HSE06 on r2SCAN geometries run on amorphous InGaZnO4 (cooled at 3 K/ps), O atom (bonded to 1 Ga and 3 Zn; 2.31 Å from the defect) at an O vacancy (charge +2; the missing O was bonded to 1 In, 1 Ga and 2 Zn; nearest metals Zn at 2.1 Å, Zn at 2.2 Å, Ga at 2.2 Å, In at 2.3 Å and Ga at 2.9 Å) (remark: such values missed their lab check; a learned potential made the glass) finished: electric quadrupole coupling constant C_Q of the O-17 nucleus = 3.48 MHz
HSE06 on r2SCAN geometries run on In-Ga-Zn oxide (amorphous, 2:2:1 metal atomic ratio), O atom (bonded to 2 Ga and 1 Zn; 2.82 Å from the defect) at interstitial H (charge +1; as a hydroxyl; nearest metals Zn at 2.4 Å, Zn at 2.6 Å, In at 2.7 Å, In at 2.7 Å and In at 2.8 Å) (remark: such values missed their lab check; a learned potential made the glass) finished: electric quadrupole coupling constant C_Q of the O-17 nucleus = 5.95 MHz
HSE06 on r2SCAN geometries run on amorphous InGaO_x (In/Ga = 2/1), O atom (bonded to 3 In and 1 Ga; 3.05 Å from the defect) at an O vacancy holding one H (charge +1; as H on metal; the missing O was bonded to 3 In and 1 Ga; nearest metals In at 2.1 Å, Ga at 2.1 Å, In at 2.4 Å, In at 2.6 Å and In at 3.3 Å) (remark: such values missed their lab check; a learned potential made the glass) finished: electric quadrupole coupling constant C_Q of the O-17 nucleus = 2.13 MHz
r2SCAN run on amorphous In-Ga-Zn oxide (In:Ga:Zn = 10:1:1), O atom (bonded to 3 In and 1 Ga; 3.03 Å from the defect) at interstitial H (charge -1; as H on metal; nearest metals In at 1.9 Å, In at 2.2 Å, In at 2.6 Å, In at 3.2 Å and In at 3.3 Å) (remark: such values missed their lab check; a learned potential made the glass; usually not the lowest form at this charge; the sign means little, as η is near 1) finished: electric quadrupole coupling constant C_Q of the O-17 nucleus = -2.35 MHz, electric field gradient asymmetry parameter = 0.98
r2SCAN run on amorphous InZnO_x (In/Zn = 1/3), O atom (of a hydroxyl; neighbours Zn at 2.05 Å (which has 4 O), Zn at 2.09 Å (4 O), Zn at 2.13 Å (5 O); H at 0.968 Å; 0.97 Å from the defect) at interstitial H (charge +1; as a hydroxyl; nearest metals Zn at 2.3 Å, Zn at 2.4 Å, Zn at 2.5 Å, Zn at 2.6 Å and Zn at 2.7 Å) (remark: such values missed their lab check; a learned potential made the glass) finished: electric quadrupole coupling constant C_Q of the O-17 nucleus = -6.16 MHz, electric field gradient asymmetry parameter = 0.34
r2SCAN run on amorphous In2O3 (a-In2O3), O atom (bonded to 4 In; to 3 In without the defect; 2.99 Å from the defect) at interstitial H (charge -1; as a hydroxyl; nearest metals In at 2.6 Å, In at 2.7 Å, In at 2.7 Å, In at 3.2 Å and In at 3.2 Å) (remark: such values missed their lab check; a learned potential made the glass; it may ionize in a larger cell; metals trap two of the electrons, and in HSE06 such forms are almost never as stable as charge +1; includes a lasting rearrangement of the glass) finished: electric quadrupole coupling constant C_Q of the O-17 nucleus = -2.33 MHz, electric field gradient asymmetry parameter = 0.07
HSE06 on r2SCAN geometries run on In-Ga-Zn oxide (amorphous, 5:1:3 metal atomic ratio), O atom (bonded to 2 In and 2 Zn; 2.49 Å from the defect) at an O vacancy (charge +2; the missing O was bonded to 2 In and 2 Zn; nearest metals In at 2.4 Å, Zn at 2.5 Å, Zn at 2.5 Å, In at 2.7 Å and Zn at 3.0 Å) (remark: such values missed their lab check; a learned potential made the glass) finished: electric quadrupole coupling constant C_Q of the O-17 nucleus = -2.40 MHz
LAK on r2SCAN geometries run on amorphous In-Ga-Zn oxide (In:Ga:Zn = 5:1:6), O atom (bonded to 2 In and 1 Zn; to 2 In, 1 Ga and 1 Zn without the defect; 2.67 Å from the defect) at an O vacancy holding one H (charge -1; as H on metal; the missing O was bonded to 1 In, 1 Ga and 2 Zn; nearest metals Zn at 2.0 Å, In at 2.1 Å, Zn at 2.3 Å, Ga at 2.4 Å and Zn at 2.9 Å) (remark: such values missed their lab check; a learned potential made the glass; it may ionize in a larger cell; metals trap two of the electrons, and in HSE06 such forms are almost never as stable as charge +1) finished: electric quadrupole coupling constant C_Q of the O-17 nucleus = 5.02 MHz
HSE06 on r2SCAN geometries run on amorphous In-Ga oxide (In:Ga = 3:1), O atom (of a hydroxyl; neighbours Ga at 1.92 Å (which has 4 O), Ga at 2.22 Å (5 O), In at 2.47 Å (4 O); H at 0.969 Å; 0.97 Å from the defect) at interstitial H (charge -1; as a hydroxyl; nearest metals Ga at 2.4 Å, Ga at 2.5 Å, In at 2.7 Å, Ga at 2.8 Å and In at 3.0 Å) (remark: such values missed their lab check; a learned potential made the glass; it may ionize in a larger cell; metals trap two of the electrons, and in HSE06 such forms are almost never as stable as charge +1; includes a lasting rearrangement of the glass) finished: electric quadrupole coupling constant C_Q of the O-17 nucleus = -6.43 MHz, electric field gradient asymmetry parameter = 0.35
LAK on r2SCAN geometries run on amorphous InZnO_x (In/Zn = 1/1), O atom (bonded to 2 In and 1 Zn; 3.23 Å from the defect) at interstitial H (charge -1; as a hydroxyl; nearest metals In at 2.6 Å, In at 2.7 Å, In at 2.7 Å, Zn at 2.9 Å and Zn at 3.1 Å) (remark: such values missed their lab check; a learned potential made the glass; metals trap two of the electrons, and in HSE06 such forms are almost never as stable as charge +1; includes a lasting rearrangement of the glass) finished: electric quadrupole coupling constant C_Q of the O-17 nucleus = 4.63 MHz
r2SCAN run on amorphous Ga2O3 (a-Ga2O3), O atom (bonded to 4 Ga; 3.18 Å from the defect) at an O vacancy (charge +2; the missing O was bonded to 2 Ga; nearest metals Ga at 2.4 Å, Ga at 2.7 Å, Ga at 3.0 Å, Ga at 3.3 Å and Ga at 3.5 Å) (remark: such values missed their lab check; a learned potential made the glass) finished: electric quadrupole coupling constant C_Q of the O-17 nucleus = -3.36 MHz, electric field gradient asymmetry parameter = 0.82
LAK on r2SCAN geometries run on amorphous Ga-Zn oxide (Ga:Zn = 2:1), O atom (bonded to 1 Ga and 2 Zn; 3.66 Å from the defect) at an O vacancy (charge 0; the missing O was bonded to 1 Ga and 2 Zn; nearest metals Zn at 1.3 Å, Ga at 1.8 Å, Zn at 2.8 Å, Ga at 3.0 Å and Zn at 3.1 Å) (remark: such values missed their lab check; a learned potential made the glass; includes a lasting rearrangement of the glass) finished: electric quadrupole coupling constant C_Q of the O-17 nucleus = 5.35 MHz
HSE06 on r2SCAN geometries run on In-Ga-Zn oxide (amorphous, 1:3:6 metal atomic ratio), O atom (bonded to 1 Ga and 3 Zn; to 1 Ga and 2 Zn without the defect; 2.94 Å from the defect) at interstitial H (charge -1; as a hydroxyl; nearest metals Zn at 2.4 Å, Zn at 2.4 Å, Zn at 2.6 Å, Ga at 2.7 Å and Ga at 2.8 Å) (remark: such values missed their lab check; a learned potential made the glass; metals trap two of the electrons, and in HSE06 such forms are almost never as stable as charge +1; includes a lasting rearrangement of the glass) finished: electric quadrupole coupling constant C_Q of the O-17 nucleus = -3.93 MHz
r2SCAN with semicore states run on In-Ga-Zn oxide (amorphous, 1:3:2 metal atomic ratio), O atom (bonded to 2 In and 1 Zn at 2.05 to 2.22 Å), quenched, defect-free, sample ID 7 (remark: such values missed their lab check; a learned potential made the glass) finished: electric quadrupole coupling constant C_Q of the O-17 nucleus = 5.31 MHz
r2SCAN with semicore states run on amorphous InGaO_x (In/Ga = 1/1), O atom (bonded to 1 In and 2 Ga at 1.85 to 2.09 Å), quenched, defect-free, sample ID 3 (remark: such values missed their lab check; a learned potential made the glass) finished: electric quadrupole coupling constant C_Q of the O-17 nucleus = 6.09 MHz
LAK on r2SCAN geometries run on In-Ga-Zn oxide (amorphous, 2:3:1 metal atomic ratio), O atom (bonded to 2 Ga and 1 Zn at 1.81 to 1.95 Å), quenched, defect-free, sample ID 2 (remark: such values missed their lab check; a learned potential made the glass) finished: electric quadrupole coupling constant C_Q of the O-17 nucleus = 3.87 MHz
LAK on r2SCAN geometries run on In-Ga-Zn oxide (amorphous, 3:1:1 metal atomic ratio), O atom (bonded to 3 In and 1 Ga; 3.16 Å from the defect) at an O vacancy (charge +2; the missing O was bonded to 2 In and 1 Ga; nearest metals Ga at 1.9 Å, In at 2.2 Å, In at 2.2 Å, In at 3.4 Å and In at 3.8 Å) (remark: such values missed their lab check; a learned potential made the glass; includes a lasting rearrangement of the glass) finished: electric quadrupole coupling constant C_Q of the O-17 nucleus = -1.52 MHz
r2SCAN run on amorphous In-Ga-Zn oxide (In:Ga:Zn = 2:1:2), O atom (bonded to 4 In and 1 Zn; 3.89 Å from the defect) at interstitial H (charge -1; as H on metal; nearest metals Zn at 1.6 Å, In at 2.0 Å, Zn at 2.8 Å, Zn at 3.5 Å and Zn at 3.6 Å) (remark: such values missed their lab check; a learned potential made the glass; usually not the lowest form at this charge; the sign means little, as η is near 1) finished: electric quadrupole coupling constant C_Q of the O-17 nucleus = -1.33 MHz, electric field gradient asymmetry parameter = 0.93
HSE06 on r2SCAN geometries run on amorphous In-Ga-Zn oxide (In:Ga:Zn = 2:1:1), O atom (bonded to 2 Ga and 1 Zn; to 1 In, 2 Ga and 1 Zn without the defect; 2.75 Å from the defect) at an O vacancy holding one H (charge +1; as H on metal; the missing O was bonded to 2 Ga and 1 Zn; nearest metals Ga at 1.9 Å, Zn at 1.9 Å, Ga at 2.4 Å, Ga at 2.4 Å and Ga at 3.4 Å) (remark: such values missed their lab check; a learned potential made the glass) finished: electric quadrupole coupling constant C_Q of the O-17 nucleus = -3.47 MHz
HSE06 on r2SCAN geometries run on In-Ga-Zn oxide (amorphous, 3:1:2 metal atomic ratio), O atom (bonded to 2 In and 1 Ga at 1.85 to 2.06 Å), quenched, defect-free, sample ID 5 (remark: such values missed their lab check; a learned potential made the glass) finished: electric quadrupole coupling constant C_Q of the O-17 nucleus = 6.19 MHz
HSE06 on r2SCAN geometries run on In-Ga-Zn oxide (amorphous, 4:2:3 metal atomic ratio), O atom (bonded to 1 Ga and 2 Zn; 2.81 Å from the defect) at interstitial H (charge -1; as a hydroxyl; nearest metals Zn at 2.4 Å, Ga at 2.5 Å, Zn at 3.0 Å, In at 3.2 Å and Ga at 3.3 Å) (remark: such values missed their lab check; a learned potential made the glass; it may ionize in a larger cell; metals trap two of the electrons, and in HSE06 such forms are almost never as stable as charge +1; includes a lasting rearrangement of the glass) finished: electric quadrupole coupling constant C_Q of the O-17 nucleus = 5.09 MHz
r2SCAN run on amorphous In-Ga-Zn oxide (In:Ga:Zn = 2:1:3), O atom (bonded to 2 In and 1 Zn; 3.09 Å from the defect) at an O vacancy (charge +2; the missing O was bonded to 2 In and 1 Zn; nearest metals Zn at 2.1 Å, In at 2.2 Å, In at 2.3 Å, In at 3.3 Å and Zn at 3.5 Å) (remark: such values missed their lab check; a learned potential made the glass) finished: electric quadrupole coupling constant C_Q of the O-17 nucleus = 5.39 MHz, electric field gradient asymmetry parameter = 0.44
LAK on r2SCAN geometries run on amorphous Ga-Zn oxide (Ga:Zn = 1:1), O atom (bonded to 2 Ga and 1 Zn; 2.97 Å from the defect) at an O vacancy (charge 0; the missing O was bonded to 2 Ga and 1 Zn; nearest metals Zn at 1.6 Å, Ga at 1.6 Å, Ga at 2.7 Å, Zn at 3.7 Å and Ga at 3.7 Å) (remark: such values missed their lab check; a learned potential made the glass) finished: electric quadrupole coupling constant C_Q of the O-17 nucleus = 6.10 MHz
LAK on r2SCAN geometries run on amorphous InGaO_x (In/Ga = 1/2), O atom (bonded to 1 In and 2 Ga; 3.06 Å from the defect) at interstitial H (charge -1; as a hydroxyl; nearest metals Ga at 2.3 Å, Ga at 2.5 Å, In at 2.7 Å, Ga at 2.9 Å and In at 3.1 Å) (remark: such values missed their lab check; a learned potential made the glass; metals trap two of the electrons, and in HSE06 such forms are almost never as stable as charge +1) finished: electric quadrupole coupling constant C_Q of the O-17 nucleus = 4.66 MHz
LAK on r2SCAN geometries run on In-Ga-Zn oxide (amorphous, 1:4:1 metal atomic ratio), O atom (bonded to 2 Ga and 1 Zn at 1.82 to 1.98 Å), quenched, defect-free, sample ID 2 (remark: such values missed their lab check; a learned potential made the glass; the sign means little, as η is near 1) finished: electric quadrupole coupling constant C_Q of the O-17 nucleus = 3.70 MHz
LAK on r2SCAN geometries run on amorphous GaZnO_x (Ga/Zn = 1/5), O atom (bonded to 1 Ga and 2 Zn; 3.84 Å from the defect) at interstitial H (charge -1; as a hydroxyl; nearest metals Zn at 2.5 Å, Zn at 2.5 Å, Zn at 2.6 Å, Zn at 2.6 Å and Zn at 3.1 Å) (remark: such values missed their lab check; a learned potential made the glass; metals trap two of the electrons, and in HSE06 such forms are almost never as stable as charge +1; includes a lasting rearrangement of the glass) finished: electric quadrupole coupling constant C_Q of the O-17 nucleus = 5.58 MHz
r2SCAN run on In-Ga-Zn oxide (amorphous, 4:1:1 metal atomic ratio), O atom (bonded to 2 In and 1 Ga; 3.98 Å from the defect) at an O vacancy holding one H (charge -1; as H on metal; the missing O was bonded to 2 In and 1 Ga; nearest metals In at 1.7 Å, In at 1.8 Å, In at 2.1 Å, In at 3.0 Å and In at 3.6 Å) (remark: such values missed their lab check; a learned potential made the glass; it may ionize in a larger cell; metals trap two of the electrons, and in HSE06 such forms are almost never as stable as charge +1) finished: electric quadrupole coupling constant C_Q of the O-17 nucleus = 4.93 MHz, electric field gradient asymmetry parameter = 0.32
r2SCAN run on In-Ga-Zn oxide (amorphous, 1:1:2 metal atomic ratio), O atom (bonded to 2 In, 1 Ga and 1 Zn; 3.72 Å from the defect) at interstitial H (charge -1; as a hydroxyl; nearest metals Ga at 2.3 Å, Zn at 2.4 Å, Zn at 2.5 Å, Ga at 2.6 Å and In at 2.8 Å) (remark: such values missed their lab check; a learned potential made the glass; metals trap two of the electrons, and in HSE06 such forms are almost never as stable as charge +1; includes a lasting rearrangement of the glass) finished: electric quadrupole coupling constant C_Q of the O-17 nucleus = -2.77 MHz, electric field gradient asymmetry parameter = 0.64